Simulation summary

HSE06 hybrid DFT gives NiCu2Al (P4/mmm) a density of states within about 0.2 eV of the Fermi level of 0.362 states/eV per atom and a mean Fermi velocity of 7.138 10⁵ m/s.
optB88-vdW predicts that NaCl-type GaTe (under biaxial strain of +2.25% in the (001) plane) has a density of states within about 0.2 eV of the Fermi level of 0.483 states/eV per atom, a mean Fermi velocity of 9.402 10⁵ m/s, an energy relative to the unstrained cell of 6.009 meV/atom and a mean in-plane stress, positive in tension of 1.704 GPa.
r2SCAN meta-GGA predicts that Nb2W5 (R-3m) (+1% biaxial strain in the (0001) plane) has a density of states within about 0.2 eV of the Fermi level of 0.369 states/eV per atom, an energy relative to the unstrained cell of 4.141 meV/atom and a mean in-plane stress, positive in tension of 4.219 GPa.
BLYP predicts that Pt<sub>2</sub>Al (No. 225) has a density of states within about 0.2 eV of the Fermi level of 0.288 states/eV per atom and a mean Fermi velocity of 10.16 10⁵ m/s.
AM05 predicts that MoNi4 (R-3m) (remark: doubtful) has a density of states within about 0.2 eV of the Fermi level of 1.663 states/eV per atom.
r2SCAN+SOC predicts that TaZn<sub>2</sub> (No. 139) has a density of states within about 0.2 eV of the Fermi level of 0.292 states/eV per atom and a mean Fermi velocity of 6.981 10⁵ m/s.
HSE06 hybrid DFT predicts that HfLiZn (No. 187) has a density of states within about 0.2 eV of the Fermi level of 0.494 states/eV per atom and a mean Fermi velocity of 4.288 10⁵ m/s.
DFT-LDA gives ZrPt<sub>2</sub>SSe<sub>5</sub> (No. 156) a density of states within about 0.2 eV of the Fermi level of 0.102 states/eV per atom.
r2SCAN+SOC predicts that BaCdCu<sub>2</sub>P<sub>2</sub> (No. 164) (in the unit cell of BaMgCu<sub>2</sub>P<sub>2</sub>) has a density of states within about 0.2 eV of the Fermi level of 0.089 states/eV per atom.
BLYP predicts that Cr<sub>6</sub>N (No. 162) (in the unit cell of Cr<sub>6</sub>O) has a density of states within about 0.2 eV of the Fermi level of 1.252 states/eV per atom.
LAK gives CaScSb (No. 139) a density of states within about 0.2 eV of the Fermi level of 1.065 states/eV per atom.
r2SCAN meta-GGA gives ScNi4Cd (F-43m) (on the lattice of ScNi4Zn) a density of states within about 0.2 eV of the Fermi level of 0.596 states/eV per atom, a Drude plasma energy (mean over directions) of 4.012 eV and a resistivity times mean free path, ρλ (mean over directions) of 11.76 10⁻¹⁶ Ω m².